DFT results

DFT (r2SCAN) gives the (110) surface of Mg5Pt10Si16 in F-43m a work function φ of 4.39 eV.